First-principles data

[optB88-vdW//rev-vdW-DF2] carbon-depositing step COH* → OH* + C* on the (321) face of molybdenum (remark: the same calculation in rev-vdW-DF2 missed its lab check): reaction barrier measured from the adsorbed reactant = 0.28 eV
[DFT-r2SCAN] layered hexagonal (held flat) AlN with Y on 16.7% of the cation sites, clamped to the wurtzite phase's (0001) plane at -1% biaxial strain, one quasi-random Al40Y8N48 cell (remark: not checked against measurements): energy above the wurtzite film = 466.7 meV per formula unit
[HSE06-D3(BJ)//r2SCAN+rVV10] amorphous SiO2 with 4.1 OH per nm², etch step (*O)2SiF2 + CH3F(g) → (*O)SiF3 + *OCH3 (CH3F breaking the Si-O back bond; once the site has reacted with 1 HF), at the Si that starts bonded to F at 1.57, F at 1.58, O at 1.60 and O at 1.61 Å, whose 1.61 Å bond breaks, 1.45 nm² cell (remark: one patch of a glass that a learned potential made; one site of one small amorphous model; the surface is metastable, as it has a lower form): computed band gap of the thin slab before the reaction step, including surface states = 7.42 eV, position of the slab's highest filled level prior to reaction, with the vacuum level set to zero = -8.96 eV, slab conduction band minimum (CBM) including surface states, relative to vacuum, before reaction = -1.54 eV, computed E_g of the thin slab at the TS, surface states included = 4.27 eV, computed thin-slab energy gap with the products still on the surface, taking surface states into account = 6.96 eV
[r2SCAN ΔSCF on HSE06 geometries] SiO2/4H-SiC(11-20), Si atom (bonded to 2 O at 1.61 to 1.65 Å and 2 C at 1.89 to 2.10 Å; 1.4 Å from the defect's centre; 0.5 Å into the amorphous SiO2 from the interface) at an O vacancy (charge 0; 0.6 Å into the amorphous SiO2 from the interface) in a stack (remark: atoms' shifts narrowly missed their lab check; one small model of the interface; the frozen core made Si's shifts 12% too large in test molecules): XPS binding-energy shift of Si 2p from the same atom's defect-free value = 0.09 eV
[HSE06 on r2SCAN geometries] a-InGaZnO4 model prepared by cooling at 3 K/ps, O atom (neighbours In at 2.19 Å (which has 5 O), In at 2.21 Å (5 O), In at 2.23 Å (5 O), In at 2.32 Å (6 O); 2.64 Å from the defect) at an O vacancy (charge +1; the missing O was bonded to 2 In and 1 Zn; nearest metals Zn at 1.9 Å, In at 2.0 Å, In at 2.0 Å, Ga at 3.3 Å and Zn at 3.6 Å) (remark: not checked against measurements; a learned potential made the glass; this form is never the stable one in HSE06): one-third of the trace of the ¹⁷O hyperfine tensor = -116 MHz, ¹⁷O hyperfine tensor eigenvalue closest to zero = -101 MHz, principal ¹⁷O hyperfine coupling constant of intermediate magnitude = -102 MHz, principal ¹⁷O hyperfine coupling constant of largest magnitude = -145 MHz
[PBEsol on rescaled r2SCAN geometries] TiSi2 (space group Fddd), free-standing (001) slab, 1.07 nm thick,, cell axes a, b, c in order of increasing length, atomic layers: 5, adsorbate: ordered atomic F on the top side, areal density: 5.1 atoms/nm²: density of states at the Fermi energy per conductor atom = 0.319 states/(eV atom)
[DFT-HSE06] O₂Si-back-bonded Si dangling bond near the SiO2/Si(001) interface of model 2, 0.9 Å into the amorphous SiO2 from interface 1, total charge 0, reaction: Si-H + HF → Si-F + H2 (remark: one path at one site in one model; not checked against measurements): reverse energy barrier = 2.66 eV
[r2SCAN-D4//ωB97X-D3(BJ)] gas-phase ion-pair formation e⁻ + Mo(C4H6)(CO) → Mo(CO)⁻ + 1,3-C4H6⁺ + e⁻, ligand: butadiene (remark: not checked against measurements; the double hybrid and the other functionals disagree; a ground state's spin is unsure): minimum energy thermochemically required for the reaction at 0 K = 10.71 eV
[r2SCAN + transition-state theory with r2SCAN vibrations] Rh2Si (space group Pnma), native Si interstitial (remark: this method missed its lab check on diffusion in compounds): lg D of the migrating defect in the [100] direction (a axis), D in cm² s⁻¹, 300 °C = -9.0
[PBE0-D3(BJ)//ωB97X-D3(BJ)] process InOI(g) + e⁻ → InO(g) + I⁺(g) + 2e⁻ (remark: not checked against measurements): minimum energy thermochemically required for the reaction at 0 K = 12.52 eV
[ωB97M-V//r2SCAN+rVV10] AlN(0001), with NH2 on three in four of the top Al atoms and NH3 on the rest, reaction NH2* + AcOH → OAc* + NH3 (AcOH = acetic acid), 1.00 nm² cell (remark: not checked against measurements; the polar slab has an unscreened field): ΔE_rxn (separated reactants → adsorbed products) = -0.96 eV, reaction energy between isolated reactants and isolated products = -0.67 eV, by-product desorption energy = 0.29 eV
[rev-vdW-DF2//r2SCAN+rVV10] TiN(100), starting from the clean surface, with 5.6 N per nm² each exchanged for 3 Cl, reaction N(surface) + 3 HCl(g) → 3 Cl(surface) + NH3(g), 0.71 nm^2 surface supercell (remark: not checked against measurements; a rebuilt layer, which a real surface needn't reach): average ΔE of reaction over the coverage range from zero to the present coverage = -1.85 eV, ΔE_r averaged over the coverage interval starting at 2.8 nm⁻² and ending at this coverage = -0.88 eV
[HSE06 + Boltzmann transport with a constant mean free path] Ga4Ni4Ca3 (space group I-43m), after r2SCAN structural relaxation (remark: not checked against measurements): orbital MR (B ⊥ I, Bλ = 100 T nm, three-axis average) = 2.9 %, orbital MR (B ⊥ I, Bλ = 1000 T nm, three-axis average) = 93 %, longitudinal orbital MR ratio [ρ(B) − ρ(0)]/ρ(0) at Bℓ = 100 T nm, three-axis mean = 1.5 %, longitudinal orbital MR ratio [ρ(B) − ρ(0)]/ρ(0) at Bℓ = 1000 T nm, three-axis mean = 23 %
[ωB97X-D3(BJ)] gaseous AsH⁺, doublet, cation of: arsenic monohydride: zero-point energy = 0.140 eV, harmonic frequency ω_e = 2260 cm⁻¹
[optB88-vdW//rev-vdW-DF2] reaction Al(CH3CH(CH3)O)* → Al* + CH3CH(CH3)O* on Al-terminated γ-TiAl(110) (remark: this method puts whole depositions too far uphill): reaction energy at infinite separation of the adsorbed species = 0.38 eV
[DFT-HSE06] bismuth-doped Hf0.5Zr0.5O2 in the polar Pca2_1 phase, Bi on 18.8% of cation sites with compensating V_O on 4.69% of O sites, fully relaxed Hf13Zr13Bi6O61 supercell, one special quasi-random structure: mean static dielectric constant at fixed strain = 28.7, static k value along the long a-axis at fixed strain = 26.4, static relative permittivity ε_r along the b axis at constant strain = 29.6, ε_cc(0) at fixed strain, c being the polar axis = 30.0